Simulation summary

formula & space group & case & method & remark & result \\
\hline
Si(111) with a monolayer of H (one on each outermost Si atom) & - & etch step (*Si)GeCl3 → *SiCl + GeCl2(g) (GeCl2 leaving), 1.15 nm² cell & HSE06-D3(BJ)//r2SCAN+rVV10 with a ωB97M-V cluster correction & not checked against measurements & reaction energy (to the adsorbed products, before desorption) 0.29 eV \\
substitutional Ta on one Si site 2.5 Å below the Si-terminated (112) surface of tetragonal MoSi$_2$ & - & - & RPBE on rescaled rev-vdW-DF2 geometries & the same calculation in rev-vdW-DF2 missed its lab check on pure metals & Ta-for-Si substitution energy vs. solid tantalum and silicon 1.23 eV; energy of segregation from the corresponding site 4.4 Å deep to this site (negative if favorable) -0.32 eV \\
Σ75 (7-51)[11-2] symmetric tilt grain boundary in fluorite CoSi2 & - & - & PBEsol + Landauer transport & the same calculation in r2SCAN missed its lab check on pure metals' clean boundaries; a lower structure may exist & specific resistance (resistance × area) 1.63 fΩ m²; average electron reflection coefficient 56.9 %; Landauer G/A 0.3493 ×10¹⁵ S/m² \\
zinc blende Al$_{0.75}$Sc$_{0.25}$N doped with 2.08% Y on the cation sites & - & stress-free, one quasi-random Al35Sc12YN48 cell & r2SCAN meta-GGA & not checked against measurements & ΔE relative to wurtzite 107.0 meV per formula unit \\
the gas-phase reaction TiCp2Cl2 + H2 → TiCp2HCl + HCl & - & - & PBE0-D3(BJ) & not checked against measurements & single-step enthalpy barrier at 298 K from separated reactants 121.1 kJ mol⁻¹; entropy of activation at 298 K and 1 bar (elementary step, from separated reactants) -119 J/(mol K) \\
amorphous indium gallium zinc oxide with an atomic ratio of In:Ga:Zn = 1:1:2 & - & In atom (bonded to 6 O; 2.99 Å from the defect) at interstitial H (charge -1; as a hydroxyl; nearest metals Zn at 2.3 Å, Zn at 2.3 Å, Ga at 2.5 Å, Ga at 2.8 Å and In at 3.0 Å) & HSE06 on r2SCAN geometries & such values missed their lab check, which had only other elements; a learned potential made the glass; metals trap two of the electrons, and in HSE06 such forms are almost never as stable as charge +1 & indium-115 quadrupolar coupling C_Q -206 MHz \\
Si$_{32}$C$_{16}$O$_{48}$H$_{32}$ supercell representing OSG (SiCOH) with one CH$_2$ bridge per three oxygen bridges & - & reaction Si-O + HBr → Si-Br + H-O of one molecule with one Si-O bond, at one 1.64 Å bond picked for a low transition state, with the attacked Si bonded to 3 O and 1 C, and the leaving O to 2 Si at an angle of 135° to the bond & rev-vdW-DF2 on r2SCAN+rVV10 geometries & barely checked against measurements; the glass is a bond-switching model; probably about 0.2 eV too low, to judge by coupled cluster on molecules & reaction barrier measured from the free molecule and the empty glass 0.82 eV; activation energy E$_a$ from the lowest-energy pre-reaction state at the bond 0.88 eV \\
amorphous gallium zinc oxide with an atomic Ga:Zn ratio of 1:2 & - & metal atom (of those within 4 Å) whose 1s level changes most at an O vacancy (charge +2) & HSE06 ΔSCF on r2SCAN geometries & not checked against measurements; a learned potential made the glass; without the cell's charged background, about 0.2 eV higher per unit of positive charge; some sites include a lasting rearrangement of the glass & site-averaged Zn 2p CLS (6 Zn sites, site BE minus mean Zn BE in the defect-free film) 0.63 eV; lower end of the range of Zn 2p binding-energy shifts ΔE$_b$ at 6 Zn sites (zero at the Zn mean of the film without defects) 0.19 eV; Zn 2p core-level binding energy shift relative to the Zn average in the defect-free film (maximum over 6 sites where the atom is Zn) 1.13 eV \\
Be-doped rock-salt MgO (1 Be replacing Mg in 16 formula units) & - & (001) film clamped to the lattice of NbN, space group Cm, pseudocubic axes a ≤ b & DFT (PBEsol) & the same calculation in PBEsol on the r2SCAN+rVV10 structure missed its lab check & a-axis high-frequency permittivity ε$_∞$ 3.30; high-frequency dielectric constant along b 3.30; c-axis electronic dielectric constant 3.17 \\
amorphous indium gallium zinc oxide with an atomic ratio of In:Ga:Zn = 1:3:2 & - & Ga atom (neighbours O at 1.83, 1.85, 1.95 and 1.96 Å; nearest metal Zn at 2.91 Å; 7.13 Å from the defect) at an O vacancy holding one H (charge 0; as H on metal; the missing O was bonded to 2 Ga and 1 Zn; nearest metals Ga at 1.9 Å, Zn at 1.9 Å, Ga at 2.5 Å, Ga at 3.2 Å and In at 3.4 Å) & LAK on r2SCAN geometries & not checked against measurements; a learned potential made the glass; the isotropic part lacks core polarization; this form is never the stable one in HSE06 & isotropic hyperfine parameter for ⁶⁹Ga 38.5 MHz; ⁶⁹Ga principal hyperfine coupling (smallest in magnitude) 37.0 MHz; intermediate-magnitude principal value of the ⁶⁹Ga hyperfine tensor 37.2 MHz; ⁶⁹Ga hyperfine principal value (largest in magnitude) 41.2 MHz \\
wurtzite AlN & - & Ge$_{N}$, charge +2, spin 3/2, about C3v symmetry, nucleus: Al with 4 N at 1.85 to 1.94 Å and 1 Al at 2.61 Å, 4.63 Å from the atom with the most spin, mean of 3 alike & HSE06 hybrid DFT & the isotropic part lacks core polarization & isotropic ²⁷Al HFCC 3.77 MHz; b(²⁷Al) = (A$_∥$ − A$_{iso}$)/2 0.76 MHz \\
W in place of one Ti atom 4.0 Å below the Al-terminated Al3Ti(110) surface & - & - & r2SCAN+rVV10 on rescaled rev-vdW-DF2 geometries & the same calculation in rev-vdW-DF2 missed its lab check on pure metals & W-for-Ti substitution energy vs. solid tungsten and titanium 0.68 eV \\
nitrogen-doped polar orthorhombic HfO$_2$ (space group Pca2_1), N on 3.12% of anion sites, compensating V_O on 1.56% of O sites & - & stress-free, Hf32O61N2 cell, single domain, axis 1 the long one and 3 along the polarization as counted from fluorite & DFT-LDA & not checked against measurements & elastic stiffness C$_{11}$ 428 GPa; elastic stiffness C$_{22}$ 414 GPa; elastic stiffness C$_{33}$ 414 GPa; elastic stiffness C$_{23}$ 144 GPa; elastic stiffness C$_{13}$ 138 GPa; elastic stiffness C$_{12}$ 173 GPa \\
a single Cu adatom on Ta(110) with Zn in a quarter of its top layer & - & - & RPBE & not checked against measurements; the added element's arrangement is assumed & lowest hopping diffusion barrier 0.410 eV; activation energy for adatom exchange with a surface atom 0.730 eV \\
S at the coincidence interface of Cu(111) with N-terminated wurtzite AlN(000-1) & - & one solute atom per 0.72 nm², matched at 13:9 surface cells, rotated by 13.9°, AlN strained by -2.2% and -2.2% & r2SCAN meta-GGA & not checked against measurements; an idealized interface, with no sites tried inside the AlN; the fracture surfaces are metastable; the conductor would break within itself first & solute segregation energy to the free Cu fracture surface relative to a substitutional site in bulk Cu (negative if bound) -2.82 eV \\
Ti(NH2)I2* → TiI2* + NH2* on N/Ti-terminated TiN(100) & - & - & optB88-vdW//rev-vdW-DF2 & this method puts whole depositions too far uphill & reaction energy with each species adsorbed separately 1.24 eV \\
bare Ru(0001) & - & bis(cyclopentadienyl)ruthenium adsorbed on a full inhibitor layer of butylphosphonic acid (bound by BuPO3H2 → PC4H10O3* + ½ H2; 5.7 per nm²), less one molecule per cell,, 1.57 nm² cell & transition-state theory on optB88-vdW//r2SCAN+rVV10 & not checked against measurements; the reference layer relaxed to a lower form; with estimated vibrations & activation energy of non-dissociative desorption at 250 °C (Arrhenius) 0.54 eV; decadic logarithm of the molecular desorption rate constant in s⁻¹ at 150 °C 9.8; decadic logarithm of the molecular desorption rate constant in s⁻¹ at 250 °C 11.1; decadic logarithm of the molecular desorption rate constant in s⁻¹ at 350 °C 11.9 \\
MFM capacitor at V = 0 (film: Pca21 Hf$_{0.5}$Zr$_{0.5}$O$_2$ (001), both electrodes: W (110)) & - & 8 cation planes thick, ordered alloy, bcc W strained to fit the film, abrupt single-domain model, polarization counted from cubic fluorite, with W in place of all the outermost cations and 1 O added for each outermost cation at its top interface, at the top electrode & spin-polarized r2SCAN+rVV10 on geometries relaxed without spin & the same calculation in r2SCAN+rVV10 missed its lab check; includes any change in the interface's bonding & ΔΦ$_B$ for electrons (P away from electrode − P toward electrode) 0.93 eV \\
amorphous In-Ga oxide (In:Ga = 1:1) & - & O atom (bonded to 4 In; 2.93 Å from the defect) at an O vacancy (charge 0; the missing O was bonded to 3 In and 1 Ga; nearest metals Ga at 1.8 Å, In at 1.8 Å, In at 2.2 Å, In at 2.5 Å and Ga at 3.3 Å) & r2SCAN meta-GGA & not checked against measurements; a learned potential made the glass; with the core hole its sign may differ & initial-state O 1s core-level shift (CLS) from the mean O binding energy in the defect-free film 0.11 eV; initial-state O 1s core-level binding energy shift relative to the same atom in the defect-free structure -0.06 eV \\
reaction Mo(N(CH3)2)N* → Mo(N(CH3)2)* + N* on Mo/N-terminated β-Mo2N(001) & - & - & harmonic transition-state theory on r2SCAN+rVV10//rev-vdW-DF2 & the same calculation in rev-vdW-DF2 missed its lab check on barriers & log10 k$_f$(200 °C) in s⁻¹ -0.9; log10 k$_f$(300 °C) in s⁻¹ 1.5; log10 k$_f$(400 °C) in s⁻¹ 3.2; 300 °C reverse rate constant per site at unit coverages, log10(k/s⁻¹) 6.8 \\
Si(CH3)3(OCH(CH2N(CH3)2)(CH3)) adsorbed on Ni(111) & - & - & rev-vdW-DF2 & - & nearest-neighbour N_ads–Ni_surf distance 2.13 Å; length of the C–C bond in the adsorbed state 1.53 Å; maximum C-N bond length within the adsorbate 1.50 Å; length of the C–O bond in the adsorbed state 1.42 Å; length of the O–Si bond in the adsorbed state 1.68 Å; maximum Si-C bond length within the adsorbate 1.88 Å \\
SiMe3(NHSiMe3) adsorbed on a free monolayer of MoS2 & - & coverage 0.72 per nm², intact & HSE06-D3//r2SCAN+rVV10 & not checked against measurements & E$_{ad}$ (negative values indicate attraction to the surface) -0.85 eV \\
amorphous Al2O3 with 7.2 OH per nm² & - & reaction C8H17S* → C8H16 + SH* at a full inhibitor layer of 1-octanethiol (bound by OctSH + OH* → C8H17S* + H2O; 4.5 per nm²), 1.11 nm² cell & transition-state theory on rev-vdW-DF2//r2SCAN+rVV10 & r2SCAN+rVV10 missed its lab check on layers' densities and losses; one patch of a glass that a learned potential made; the slab has a lower form; with estimated vibrations & log10(k$_f$/s⁻¹) at 250 °C -6.4 \\
beta-Ga2O3 & C2/m & interstitial N, charge +1, spin 1, about Cs symmetry, nucleus: Ga with 4 O at 1.79 to 2.01 Å, 2.69 Å from the atom with the most spin & r2SCAN on HSE06 geometries & the isotropic part lacks core polarization; in a test radical the isotropic part was over 25% off the all-electron value & ⁶⁹Ga isotropic hyperfine coupling 34.8 MHz; b(⁶⁹Ga) (axial hf term, A∥ = a + 2b) 5.52 MHz \\